Simulation summary

With HSE06 at r2SCAN's lattice, we obtain for a vacancy–N defect pair (V_In–N_O) in ZnGaInO4 (P2/m, no. 10) (Ga and Zn ordered in rows, charge +4, C1 symmetry, local vibrational mode: the 2nd highest of 5) (remark: its lab check passed, but had no case like this; the structure may be metastable in r2SCAN) a harmonic wavenumber ν̃ of 1366 cm^-1.
Calculations on the gas-phase reaction SiMe2(OMe)2 → SiHMe2(OMe) + HCHO with transition-state theory on PBE0-D3(BJ) (remark: not checked against measurements) yield a log10 of the HPL rate constant k∞ in s⁻¹ at 200 °C of -19.3, a log10 of the HPL rate constant k∞ in s⁻¹ at 300 °C of -13.6 and a log10 of the HPL rate constant k∞ in s⁻¹ at 400 °C of -9.7.
With r2SCAN + T-matrix and Boltzmann transport, we obtain for interstitial Si in C (Fd-3m) (charge -1, 1 unpaired electron, no free-carrier scattering, 1e20 defects/cm³) (remark: this method missed its lab check on dopants that give free carriers; leaves out scattering by the defect's spin or reorientation) a 300 K lattice thermal conductivity with phonon MFPs boundary-limited to 20 nm of 57.2 W m-1 K-1, a 300 K lattice thermal conductivity with phonon MFPs boundary-limited to 100 nm of 140 W m-1 K-1 and a 300 K lattice thermal conductivity with phonon MFPs boundary-limited to 1000 nm of 266 W m-1 K-1.
With a mean-field microkinetic model on optB88-vdW//rev-vdW-DF2 (worse than guessing on published processes), we obtain for thermal ALD of Ir on Ir(111) using sequential pulses of Ir(EtCp)(CHD), O2 and NH3 (doses: 10 Pa for 2 s then 100 Pa for 10 s then 100 Pa for 10 s, with 5 s purges, chd: 1,3-cyclohexadiene) (remark: this model missed its lab check; the model has no sink for the precursor's carbon, so any that stays limits growth; etching; that may be false, as this functional puts deposition too far uphill; the outcome rests on a by-product's vapour pressure, which is very unsure; etching may be this functional's error) a net Ir atom uptake per ALD cycle at 400 °C of -0.29 atoms/nm².
With HISS, we obtain for a H–vacancy defect pair (H_i–V_Ge) in α-Ge (net spin 1 μB at charge 0 and 0 μB at charge -1) (remark: the spin is unsure; a lower electronic state was found; such values missed their lab check) a structural relaxation energy of the q = 0 state from the atomic positions of the q = -1 state of 0.20 eV, a mean number of phonons emitted (Huang–Rhys factor) on relaxing in charge state 0 from the charge -1 geometry of 16, an effective vibrational energy ħΩ of the charge 0 state along the 0/-1 configuration coordinate of 12 meV, a structural relaxation energy of the q = -1 state from the atomic positions of the q = 0 state of 0.23 eV, a mean number of phonons emitted (Huang–Rhys factor) on relaxing in charge state -1 from the charge 0 geometry of 16 and an effective vibrational energy ħΩ of the charge -1 state along the 0/-1 configuration coordinate of 14 meV.
With HSE06 on r2SCAN geometries, we obtain for an O atom (bonded to 1 In, 1 Ga and 1 Zn; 2.73 Å from the defect) at interstitial H (charge -1; as a hydroxyl; nearest metals Ga at 2.3 Å, Zn at 2.6 Å, Ga at 2.7 Å, Zn at 2.9 Å and Zn at 3.3 Å) in amorphous In-Ga-Zn oxide (In:Ga:Zn = 1:3:2) (remark: such values missed their lab check; a learned potential made the glass; metals trap two of the electrons, and in HSE06 such forms are almost never as stable as charge +1) a nuclear quadrupole coupling constant C_Q of ¹⁷O of 4.22 MHz.
Calculations on Al(CH3)3F adsorbed on Rh(111) with RPBE//rev-vdW-DF2 (remark: the same calculation in rev-vdW-DF2 missed its lab check; a bond is so stretched that an adsorbate may be little more than its pieces; a pose with a barely broken bond is lower; some starts fell apart, so it may be short-lived) yield a ΔEf [Al(s), CH4(g), HF(g), H2(g) reference] of 1.10 eV.
Calculations on the reaction O-H* + Hf(MeCp)2Me(OMe) → O-Hf(MeCp)2(OMe)* + CH4 (Hf(MeCp)2Me(OMe) = methoxo(methyl)bis(methylcyclopentadienyl)hafnium) at a full inhibitor layer of aniline (bound by aniline + OH* → C6H6N* + H2O; 4.2 per nm²) on amorphous HfO2 with 6.7×10¹⁴ OH/cm² (1.19 nm² cell, gas at 10 Pa) with transition-state theory on rev-vdW-DF2//r2SCAN+rVV10 (remark: not checked against measurements; a surface atom is drawn up, over an unknown barrier; from a constrained structure, not a true saddle; one patch of a glass that a learned potential made; with estimated vibrations) yield a log10 of the rate constant from the adsorbed state in s⁻¹ at 250 °C of -23.2.
Calculations on a surface Si atom (bonded to 3 Si, and to Cl of the adsorbate; 0.3 Å below the adsorbate-free surface's top heavy atom) beside reacted SiHCl3 (split into Cl2HSi (on Si) and Cl (on Si)) on Si(100)-p(2×2) (clean, buckled dimers) (coverage 0.85 per nm²) with r2SCAN+rVV10 (remark: other products may be lower) yield a smallest bonded Si–Si distance of 2.36 angstrom, a d_max(Si–Si) of 2.41 angstrom and a surface–adsorbate Si–Cl bond length of 2.08 angstrom.
Calculations on Hf0.5Zr0.5O2 in the tetragonal P42/nmc structure with Y replacing 6.25% of the cations, charge-balanced by vacancies on 1.56% of the O sites (clamped to the polar phase's (111) plane at -1% biaxial strain, in its own lowest orientation, one quasi-random Hf15Zr15Y2O63 cell) with DFT-LDA (remark: not checked against measurements) yield a calculated band gap Eg (counting any defect levels) of 4.06 eV.
With r2SCAN meta-GGA, we obtain for an O atom (bonded to 1 In and 3 Zn at 1.95 to 2.16 Å) in amorphous In-Zn-O with In:Zn = 1:1 (defect-free, quenched sample 4) (remark: such values missed their lab check; a learned potential made the glass) a nuclear quadrupole coupling constant C_Q of ¹⁷O of 2.98 MHz and a η (EFG) of 0.53.
Calculations on an O atom (bonded to 4 In; to 3 In without the defect; 3.36 Å from the defect) at interstitial H (charge -1; as a hydroxyl; nearest metals In at 2.7 Å, In at 2.8 Å, In at 2.9 Å, Ga at 2.9 Å and Zn at 3.1 Å) in amorphous 3:1:1 indium-gallium-zinc oxide with LAK on r2SCAN geometries (remark: such values missed their lab check; a learned potential made the glass; it may ionize in a larger cell; metals trap two of the electrons, and in HSE06 such forms are almost never as stable as charge +1; includes a lasting rearrangement of the glass) yield a nuclear quadrupole coupling constant C_Q of ¹⁷O of -1.85 MHz.
With HSE06 (relaxed in HSE06), we obtain for the N-for-O substitution in amorphous Ga-Zn oxide with 1 Ga to every 5 Zn (at an O site originally bonded to Ga at 1.80 Å, Zn at 1.89 Å, Zn at 1.98 Å) (remark: a learned potential made the glass; not checked against measurements, and a related check on crystals missed; one site in one model) an effective correlation energy U of 1.22 eV.
With LAK on r2SCAN geometries, we obtain for amorphous 1:3:6 indium-gallium-zinc oxide (defect-free) (remark: such values missed their lab check; a learned potential made the glass) a mean absolute ¹⁷O quadrupolar coupling constant C_Q averaged over 4 quenched samples of 3.32 MHz, an average magnitude of the ¹⁷O quadrupole coupling constant C_Q, lowest of 4 melt-quenched structures of 3.07 MHz, an average absolute oxygen-17 quadrupole coupling constant C_Q (largest of 4 quenched samples) of 3.54 MHz, a scatter (1σ) of the mean size of the quadrupole coupling C_Q of ¹⁷O (over 4 quenched samples) of 0.20 MHz, a mean size of the quadrupole coupling C_Q of ⁶⁷Zn (mean over 4 quenched samples) of 23.3 MHz and a mean size of the quadrupole coupling C_Q of ⁶⁷Zn (lowest of 4 quenched samples) of 22.1 MHz.
With r2SCAN meta-GGA, we obtain for a Ga atom (bonded to 4 O; 3.96 Å from the defect) at interstitial H (charge +1; as a hydroxyl; nearest metals Ga at 2.4 Å, Ga at 2.4 Å, Ga at 2.9 Å, Ga at 3.1 Å and Ga at 3.7 Å) in amorphous Ga-Zn-O with Ga:Zn = 1:1 (remark: not checked against measurements; a learned potential made the glass; without the cell's charged background, about 0.2 eV higher per unit of positive charge; with the core hole its sign may differ) an initial-state gallium 1s core-electron binding energy minus its mean value in the film without defects of 0.06 eV and a Ga 1s binding energy shift in the initial-state approximation, relative to the same atom without the defect of -0.03 eV.
Calculations on anatase TiO2 with 1 Ba for Ti and 2 interstitial H in 8 formula units (lowest arrangement found, stress-free, space group P1, the ideal anatase cell's axes a ≤ b) with DFT (PBEsol) (remark: not checked against measurements; its symmetry isn't settled) yield an a-axis lattice constant of 3.799 angstrom, a lattice parameter b of 3.808 angstrom, a cell length c of 10.685 angstrom, a V_cell/Z of 38.63 Å^3 and a largest deviation of α, β or γ from 90° of 1.6 °.
With scalar-relativistic r2SCAN, we obtain for an isolated pair of neutral Fe and Ir atoms (lowest electronic state found, spin-unrestricted) a Nα − Nβ at R = 1.3 Å of 1, a Nα − Nβ at R = 1.4 Å of 1, a Nα − Nβ at R = 1.5 Å of 5, a Nα − Nβ at R = 1.6 Å of 5, a Nα − Nβ at R = 1.8 Å of 5 and a Nα − Nβ at R = 2 Å of 5.
With ωB97X-D3(BJ), we obtain for gaseous Ir(C2H4)2(CH3O) a μ of 1.19 D.
Calculations on the gas-phase reaction Mo(NMe2)5 → MoH(NMe2)4 + MeN=CH2 with PBE0-D3(BJ) (remark: not checked against measurements) yield a single-step barrier height in enthalpy at 298 K of 135.6 kJ mol⁻¹ and a STS − S_reactants at 298 K and 1 bar, single step of -1 J/(mol K).
Calculations on yttrium and titanium co-doped monoclinic Hf0.5Zr0.5O2 (P21/c) on 6.25% and 3.12% of cation sites respectively, with 1.56% of O sites vacant for charge compensation (stress-free, one quasi-random Zr15Hf14Y2TiO63 cell) with r2SCAN+rVV10 yield an ECN of Y of 6.7, an average bond length of Y of 2.258 angstrom, an ECN of Hf of 6.6, an average bond length of Hf of 2.125 angstrom, an ECN of Zr of 6.6 and an average bond length of Zr of 2.139 angstrom.
With r2SCAN+rVV10, we obtain for substitutional Ta on the In site (Ta_In) in zinc-blende InP a net atomic charge of Ta from Bader analysis, defect charge state +2 of 1.74 e, a net atomic charge of Ta from Bader analysis, defect charge state +1 of 1.61 e and a net atomic charge of Ta from Bader analysis, defect charge state 0 of 1.44 e.
Calculations on bis(cyclopentadienyl)dihydridomolybdenum adsorbed on TiN(111) with θ(O) = 1 at the next N sites and θ(H) = 1/3 on top of the O (0.93 nm² cell, gas at 10 Pa) with transition-state theory on rev-vdW-DF2//r2SCAN+rVV10 (remark: not checked against measurements) yield a log10 of the equilibrium fractional coverage of the molecular (non-dissociated) precursor state at 250 °C, ignoring its reactions of -5.1.
Calculations on Co in solid solution in Zr (P6_3/mmc, no. 194) with optB86b-vdW on r2SCAN geometries (remark: the same calculation in r2SCAN missed its lab check on differences between solutes; this route is in doubt) yield an activation energy for vacancy-mediated diffusion at equilibrium, referenced to the most stable site of 3.00 eV.
Calculations on substitutional Cu on the Zn site (Cu_Zn) in wurtzite ZnO (P6_3mc, no. 186) (charge +1, spin 1, about C1 symmetry, nucleus: Zn with 4 O at 1.95 to 2.05 Å, 3.22 Å from the atom with the most spin) with HSE06 hybrid DFT (remark: the isotropic part lacks core polarization) yield an a_iso(⁶⁷Zn) of -3.69 MHz and an axial hyperfine parameter b(⁶⁷Zn) (where A∥ = a + 2b) of 0.48 MHz.
With rev-vdW-DF2, we obtain for MoOCl4 adsorbed on the Mo(110) surface precovered with 7.1 × 10^14 CH3/cm² (1.12 nm² cell) (remark: the layer rearranges into a higher form than its reference, and a lower one may exist) a shortest adsorbate-surface Mo-Mo bond length of 2.57 angstrom, a closest Cl(ads)–Mo(surf) contact of 2.56 angstrom, a closest O(ads)–Mo(surf) contact of 2.03 angstrom, a length of the longest Mo-Cl bond within the adsorbed species of 2.49 angstrom and a d(Mo–O) in the adsorbate of 2.17 angstrom.
With r2SCAN-D4/SMD//B3LYP-D4 with 12 explicit outer waters, we obtain for the loss of H⁺ from [MoO(OH)(H2O)4]²⁺ to form [MoO(OH)2(H2O)3]⁺ in aqueous solution (remark: the same calculation in ωB97M-V/SMD missed its lab check; the method's mean absolute error on like measurements is 2.6 log units) a pKa value at 25 °C of -1.9.
Calculations on an N vacancy near the interface of Si3N4 on Si(001) (2.1 Å into the amorphous Si3N4 from interface 1, total charge +1, reaction: among the atoms of the N vacancy + H2, a step that breaks Si-Si and H-H and forms Si-H and Si-H) with r2SCAN meta-GGA (remark: one path at one site in one model; not checked against measurements) yield a reaction energy ΔEr (EFS − EIS) of -1.12 eV.
With r2SCAN+rVV10, we obtain for a free-standing (001) film of 6 cation layers cut from polar orthorhombic (Pca21) Hf0.5Zr0.5O2 (polar axis c, Hf and Zr in alternate planes, 1×2 cell, with 2 × (OH⁻ added on the positive face and H⁺ added on the negative face), doped with 1 Ti for Hf per 53 Å² cell, dopants in the outermost cation layer at the polarization's negative face) (remark: this method missed its lab check) an E_segr relative to Ti in the middle of the slab (negative means segregation is preferred) of -0.623 eV per Ti.
Calculations on diffusion of interstitial O in TaN (P-62m, no. 189) (on the way O takes a site of N and pushes that atom out) with RPBE on rescaled r2SCAN geometries (remark: not checked against measurements; a lower path may have been missed) yield an Em (3D diffusion, without ZPE) of 4.45 eV and an energy barrier to diffusion in 3D with zero-point vibrational energy from r2SCAN of 4.40 eV.
Calculations on an O atom (bonded to 1 In, 1 Ga and 1 Zn; 2.72 Å from the defect) at an O vacancy holding one H (charge -1; as H on metal; the missing O was bonded to 2 In and 1 Zn; nearest metals In at 2.0 Å, Zn at 2.3 Å, In at 2.5 Å, Ga at 2.8 Å and Ga at 3.4 Å) in amorphous 3:2:1 indium-gallium-zinc oxide with r2SCAN meta-GGA (remark: such values missed their lab check; a learned potential made the glass; it may ionize in a larger cell; metals trap two of the electrons, and in HSE06 such forms are almost never as stable as charge +1) yield a nuclear quadrupole coupling constant C_Q of ¹⁷O of 4.59 MHz and a η (EFG) of 0.61.
Calculations on hexagonal ZnO (P63mc) in which Si substitutes for 2.08% of the Zn (dopant concentration 8.8×10²⁰ cm⁻³) (periodic array of neutral dopants, at the undoped r2SCAN lattice, no spin-orbit coupling) with HSE06 on r2SCAN geometries (remark: this method missed its lab check) yield a free-carrier optical mass for light polarised along c (rigid-band host, equal electron concentration) of 0.482 m₀ and a free-carrier optical mass for light polarized perpendicular to c (rigid-band host, equal electron concentration) of 0.501 m₀.
With ωB97X-D3(BJ), we obtain for gaseous Sn(OtBu)2⁺ (doublet, cation of: bis(tert-butoxo)tin) a ZPE correction of 6.814 eV.